First-principles data

Calculations on a free-standing (100) film of 8 cation layers cut from anatase (I41/amd) TiO2 (2×1 cell, with 4 H2O taken up on each face per 72 Å² cell) with r²SCAN+rVV10 (remark: not checked against measurements) yield a surface stress along the 7.55 Å cell edge (tensile positive) of 0.83 N/m, a surface stress τ transverse to the 7.55 Å unit-cell edge (τ > 0 tensile) of 1.01 N/m and a magnitude of the shear component of the surface stress along the 7.55 Å axis of 0.16 N/m.